1. AlGaP2Te6Se2 (space group P1): r2SCAN+D3(BJ)-ATM mean electron effective mass 0.47 electron masses
2. Mg2CdZn2O5 (space group R3m): r²SCAN mean electron effective mass 0.27 electron masses
3. Ga5NAs4 (space group I-4): optB88-vdW (remark: doubtful: the gap is so narrow that the bands may be inverted) mean electron effective mass 0.02 electron masses
4. BiSb3P4O4 (space group P1): rVV10 mean electron effective mass 0.25 electron masses
5. H2AlCl5 (space group P1): HSE06+D3(BJ) mean electron effective mass 0.48 electron masses
6. Si2TeS3 (space group Cm): r2SCAN+D4 mean electron effective mass 0.81 electron masses
7. CsMg2Cd2As3 (space group Pmmm): GGA-PBEsol mean electron effective mass 0.09 electron masses
8. CdZn4STe4 (space group Imm2): AM05 mean electron effective mass 0.09 electron masses
9. SrAcAlO4 (space group I4mm): AM05 mean electron effective mass 0.54 electron masses
10. Al2AsPSe8 (space group C2): HSE06+D3(BJ) mean electron effective mass 0.55 electron masses
11. Na4BaP2 (space group R-3m): WC mean electron effective mass 0.12 electron masses
12. BaSrZrS4 (space group P21/m): EV93 mean electron effective mass 0.86 electron masses
13. TlInBi2S4 (space group R-3m), 1 + 1 superlattice: r²SCAN (remark: doubtful: the gap is so narrow that the bands may be inverted) mean electron effective mass 0.15 electron masses
14. PbSc2GeO6 (space group R3): r2SCAN+rVV10 mean electron effective mass 0.79 electron masses
15. BaSnN2 (space group I-42d): GGA-PBEsol mean electron effective mass 0.28 electron masses
16. Li2SiF6 (space group P-31m): LDA mean electron effective mass 0.70 electron masses